First-principles data

Task: estimate the HSE06 result for TiMo2Mn [F-43m, cubic] (remark: without LO-TO splitting).
Answer: highest zone-center phonon frequency 295 cm-1